Simulation summary

compound	space group	system	method	remark	surface energy γ [J/m^2]
YHOS(0 1 0) slab	No. 11	9.7 Å slab	SCAN+rVV10	doubtful: it includes the strain energy of another functional's geometry	0.9